Computed values

ZnxNi1−xCr2O4 (x = 0.75) [Fd-3m], disordered solid solution
functional: r2SCAN+U
site-averaged size of the atomic-sphere spin moment on nickel: 1.67 Bohr magnetons
site-averaged size of the atomic-sphere spin moment on chromium: 2.43 Bohr magnetons

Sr2V0.25Mn0.75O4 [I4/mmm], random alloy
functional: r2SCAN+U
site-averaged size of the atomic-sphere spin moment on manganese: 2.73 Bohr magnetons

NixFe1−xMoO4 (x = 0.5) [P2/c], disordered solid solution
functional: r2SCAN+U
remark: The cell didn't keep the structure that is given, since the atoms of one kind of site moved 0.09 Å together, so its values are those of a distorted form
site-averaged size of the atomic-sphere spin moment on iron: 3.39 Bohr magnetons
site-averaged size of the atomic-sphere spin moment on nickel: 1.69 Bohr magnetons

(VxAl1−x)2O3 (x = 0.125) [R-3c], disordered solid solution
functional: r2SCAN+U
site-averaged size of the atomic-sphere spin moment on vanadium: 1.50 Bohr magnetons

Ni3Si0.5Ga0.5 [Pm-3m], disordered solid solution
functional: r2SCAN
site-averaged size of the atomic-sphere spin moment on nickel: 0.26 Bohr magnetons

Cu2Zn0.5Fe0.5GeSe4 [I-42m], disordered solid solution
functional: r2SCAN
site-averaged size of the atomic-sphere spin moment on iron: 3.27 Bohr magnetons

CoxFe1−xAl (x = 0.233) [Pm-3m], disordered solid solution
functional: r2SCAN
site-averaged size of the atomic-sphere spin moment on cobalt: 0.32 Bohr magnetons
site-averaged size of the atomic-sphere spin moment on iron: 1.96 Bohr magnetons

ZrFeSi1−xPx (x = 0.25) [Pnma], disordered solid solution
functional: r2SCAN
site-averaged size of the atomic-sphere spin moment on iron: 2.37 Bohr magnetons

NiMnxRh1−xF6 (x = 0.75) [R-3], disordered solid solution
functional: r2SCAN+U
site-averaged size of the atomic-sphere spin moment on nickel: 1.74 Bohr magnetons
site-averaged size of the atomic-sphere spin moment on manganese: 2.56 Bohr magnetons
site-averaged size of the atomic-sphere spin moment on rhodium: 0.59 Bohr magnetons

SrMoxFe1−xO3 (x = 0.5) [Pm-3m], disordered solid solution
functional: r2SCAN+U
site-averaged size of the atomic-sphere spin moment on iron: 3.89 Bohr magnetons
site-averaged size of the atomic-sphere spin moment on molybdenum: 0.47 Bohr magnetons
site-averaged size of the atomic-sphere spin moment on oxygen: 0.05 Bohr magnetons

Zr5Ge0.75Ga2.25 [P63/mcm], random alloy
functional: r2SCAN
site-averaged size of the atomic-sphere spin moment on zirconium: 0.07 Bohr magnetons

ScxMo1−xN (x = 0.75) [Fm-3m], disordered solid solution
functional: r2SCAN
site-averaged size of the atomic-sphere spin moment on molybdenum: 0.51 Bohr magnetons